PtSrNaAs in Pnma by DFT (PBE) => net spin moment 0.00 μ_B/atom
KNa3AgF5 in R3m by r²SCAN+U => net spin moment 0.00 μ_B/atom
Cd2PtY in Cmcm by DFT (r2SCAN) => net spin moment 0.00 μ_B/atom
lead sulphide in Cmcm by DFT (r2SCAN) => net spin moment 0.00 μ_B/atom
ScMgCs2Cl6 in P-6m2 by r²SCAN+rVV10 => net spin moment 0.00 μ_B/atom
SnZnTl2Se4 in I-42m by r²SCAN+rVV10 => net spin moment 0.00 μ_B/atom
IrKS2 in P6_3/mmc by r²SCAN+rVV10 => net spin moment 0.00 μ_B/atom
TaI3Br in P-1 by r²SCAN+rVV10 => net spin moment 0.00 μ_B/atom